Calculated properties

Compound	Symmetry	Method	Theoretical VBM–CBM gap [eV]
Na$_{3}$SbTe$_{3}$	P2$_{1}$3	hybrid DFT (HSE06)	2.07
TiSiS	I4/mmm	DFT (r2SCAN)	0.00